| Formula | Symmetry | Case | Method | Remark | Result |
|---|---|---|---|---|---|
| gaseous V(NMe2)2 | - | name: bis(dimethylamido)vanadium | ωB97M-V//ωB97X-D3(BJ) | not checked against measurements; a ground state's spin is unsure | adiabatic electron affinity 0.32 eV; anion vertical electron detachment energy (VEDE) 0.72 eV |
| a-Ta2O5 with a surface OH coverage of 4.7 per nm² | - | tetraisopropoxohafnium adsorbed, supercell area of 1.27 nm² | transition-state theory on optB88-vdW//r²SCAN+rVV10 | not checked against measurements; one patch of a glass that a learned potential made; the adsorbed molecule has a nearly broken bond; the slab has a lower form | molecular desorption activation energy from the local Arrhenius slope at 250 °C 2.86 eV; log10(k_des/s⁻¹) for molecular desorption at 150 °C -9.0; log10(k_des/s⁻¹) for molecular desorption at 250 °C -2.5; log10(k_des/s⁻¹) for molecular desorption at 350 °C 1.9; log10(k_des/s⁻¹) for molecular desorption at 450 °C 5.1 |
| one vanadium atom on a free-standing graphene sheet with a four-atom vacancy (a carbon atom and its three bonded neighbours removed) | - | at its landing site | r²SCAN+rVV10 | - | q_Bader(V) 1.37 e; μ_V (Hirshfeld) 2.05 Bohr magnetons; N↑ − N↓ 1 Bohr magnetons; d_min(V–C) 1.97 Å |
| reaction 3 MoO2Br2(g) + 4 H2(g) → Mo(s) + 2 MoOBr3(g) + 4 H2O(g) | - | - | CCSD(T) with measured sublimation enthalpies | - | ΔH(298 K) of reaction -0.80 eV |
| an isolated pair of neutral C and Sb atoms | - | lowest electronic state found, head-on collision, by centre-of-mass energy | scalar-relativistic CCSD(T) | not checked against measurements | r_min at 1 eV 1.498 Å; r_min at 3 eV 1.441 Å; r_min at 10 eV 1.314 Å; r_min at 30 eV 1.129 Å; r_min at 100 eV 0.869 Å; r_min at 300 eV 0.642 Å |
| a-InGaZnO4 | - | nearest metal to an H on metal at interstitial H (charge -1) | HSE06 ΔSCF on r²SCAN geometries | not checked against measurements; a learned potential made the glass; without the cell's charged background, about 0.2 eV higher per unit of positive charge; some sites aren't minima in HSE06; some sites include a lasting rearrangement of the glass; most sites probably have a lower form | mean Ga 2p core-level binding-energy shift over 17 Ga sites (relative to the Ga mean in the defect-free film) -0.20 eV; Ga 2p binding energy minus its mean value in the defect-free film (minimum over 17 Ga sites) -0.52 eV; Ga 2p core-level binding energy shift relative to the Ga average in the defect-free film (maximum over 17 sites where the atom is Ga) 0.50 eV; Ga 2p XPS binding energy shift from the gallium average of the defect-free film, mean of the 8 sites coordinated to 3 O and 1 H -0.08 eV; Ga 2p XPS binding energy shift from the gallium average of the defect-free film, mean of the 7 sites coordinated to 4 O and 1 H -0.26 eV |
| electron-induced dipolar dissociation of gaseous SiOF2 into F⁻ and SiOF⁺ | - | - | PBE0-D3(BJ)//ωB97X-D3(BJ) | not checked against measurements | thermochemical threshold Eth(0 K) 12.97 eV |
| Ga2O3 in its bulk form | C2/m | etch reaction 1/2 Ga2O3(s) + 3 Hacac(g) → Ga(acac)3(g) + 1.5 H2O(g) | r²SCAN+rVV10 | - | ΔE_overall per atom removed -0.07 eV |
| P4mm PbTiO3(001) ferroelectric capacitor with RuO2-terminated SrRuO3(001) top and bottom electrodes in short circuit | - | 13 cation layers, PbO-terminated, cubic perovskite SrRuO3 strained to match the film, abrupt interfaces, single domain | HSE06 band edges on the r²SCAN+rVV10 line-up | this method missed its lab check; a band edge is near the Fermi level in r2SCAN+rVV10, so carriers may spill into the film | electron barrier height for polarization directed away from the interface 1.70 eV; electron Schottky barrier height with polarization pointing toward the interface 0.64 eV; Φp (P pointing away from the interface) 1.15 eV; p-type Schottky barrier with polarisation pointing towards the interface 2.21 eV |
| the aqueous cleavage of the Si-N bond of Si(NH2)2(OH)-NH2 (a cluster model of silicon nitride) by water | - | 3 further explicit waters, in pure water, associative path | LC-ωPBE-D3(BJ)/SMD//B3LYP-D4 | this method missed its lab check; ωB97M-V's Si-N barriers are far below those from measured etch rates | free energy of activation ΔG_act (25 °C, max. rise from reactants or any prior minimum) 52.0 kJ/mol; log₁₀(k_TST/s⁻¹) per bond (pure H₂O, 25 °C) 3.7 |
| amorphous In-Ga-Zn oxide (In:Ga:Zn = 4:1:1) | - | In atom (with a share of the trapped electrons; neighbours O at 2.12, 2.16, 2.24, 2.46 and 2.51 Å; nearest metal In at 2.81 Å; 3.75 Å from the defect) at interstitial H (charge -1; as a hydroxyl; nearest metals Ga at 2.3 Å, In at 2.4 Å, In at 2.6 Å, Zn at 2.7 Å and In at 2.7 Å) | r²SCAN ΔSCF | not checked against measurements; a learned potential made the glass; metals trap two of the electrons, and in HSE06 such forms are almost never as stable as charge +1; without the cell's charged background, about 0.2 eV higher per unit of positive charge | XPS chemical shift ΔEb of the In 3d level relative to its mean in the defect-free film -0.42 eV |
| bare, unpassivated (110) RuAl | - | surface Ru atom (bonded to 6 Al and 4 Ru, and to Si of the adsorbate; 0.1 Å above the adsorbate-free surface's top heavy atom; one of 2 alike) beside intact adsorbed SiH2, 1.00 nm⁻² coverage | r²SCAN on r²SCAN+rVV10 geometries | at best metastable, as a reacted form is lower | net Bader charge of the ruthenium atom in the ground state -1.86 e; Bader charge on core-ionised Ru, counting the hole's positive charge -1.72 e |